[r2SCAN+rVV10] non-crystalline Hf0.63Mg0.22Si0.15Ox (remark: a learned potential made the glass): mass density = 7.396 g/cc, Young's modulus E = 127 GPa, mean cation coordination number = 5.67, average bond length = 2.039 angstrom, formation energy relative to the pure elements = -3.47 eV atom⁻¹
[r2SCAN+rVV10] non-crystalline Ge–As–Te (31 at.% Ge, 15 at.% As and 54 at.% Te) (remark: a learned potential made the glass): mass density = 5.328 g/cc, Young's modulus E = 23.3 GPa, average coordination number = 2.78, average bond length = 2.644 angstrom, formation energy relative to the pure elements = 0.0669 eV atom⁻¹
[r2SCAN+rVV10] non-crystalline LaTiOx (La:Ti = 88:12) (remark: a learned potential made the glass): mass density = 6.058 g/cc, Young's modulus E = 81.5 GPa, mean cation coordination number = 6.35, average bond length = 2.419 angstrom, formation energy relative to the pure elements = -3.65 eV atom⁻¹
[a learned potential] non-crystalline Si–Te–Se (19 at.% Si, 26.7 at.% Te and 54.3 at.% Se): mass density = 4.050 g/cc, number density (ρ_N) = 29.64 atoms/nm³, average coordination number = 2.414
[r2SCAN+rVV10] non-crystalline Hf0.57Lu0.37Si0.06Ox (remark: a learned potential made the glass): mass density = 8.906 g/cc, Young's modulus E = 126 GPa, mean cation coordination number = 6.14, average bond length = 2.141 angstrom, formation energy relative to the pure elements = -3.70 eV atom⁻¹
[r2SCAN+rVV10] non-crystalline indium-silicon-tellurium (10 at.% In, 20 at.% Si and 70 at.% Te) (remark: a learned potential made the glass): mass density = 4.951 g/cc, Young's modulus E = 20.0 GPa, average coordination number = 2.75, average bond length = 2.665 angstrom, formation energy relative to the pure elements = -0.0589 eV atom⁻¹
[r2SCAN+rVV10] non-crystalline tin gallium indium oxide (Sn0.43Ga0.36In0.21O1.715) (remark: a learned potential made the glass): mass density = 6.222 g/cc, Young's modulus E = 115 GPa, mean cation coordination number = 5.37, average bond length = 2.034 angstrom, formation energy relative to the pure elements = -1.83 eV atom⁻¹
[r2SCAN] a-Co–Ta–P (70 at.% Co, 6 at.% Ta and 24 at.% P) (remark: a learned potential made the glass): mass density = 8.810 g/cc, average coordination number = 11.7, average bond length = 2.497 angstrom, formation energy relative to the pure elements = -0.195 eV atom⁻¹